Computed values

## As replacing Si at the Σ5 (310) symmetric tilt boundary about [001] in fluorite-structured NiSi$_{2}$, Γ = 1/0.92 atoms/nm²
r²SCAN results
remark: not checked against measurements
solute binding energy at the most stable site relative to a substitutional site in bulk NiSi$_{2}$, negative if bound: -0.65 eV

## Si substituting for Ni at the metastable form of the coincidence interface of Si-terminated NiSi2(111) with N-terminated TiN(111), substituting for Ni 1.9 Å from the interface plane, one antisite atom per 0.88 nm², matched at 7:12 surface cells, rotated by 10.9°, TiN strained by -2.8% and -2.8%
r²SCAN results
remark: not checked against measurements; an idealized interface, with no sites tried inside the TiN; the clean interface may be only metastable; the antisite atom relaxes over 1 Å off that site
ΔE$_{seg}$ from a substitutional site in bulk NiSi$_{2}$ (negative = attractive): -0.73 eV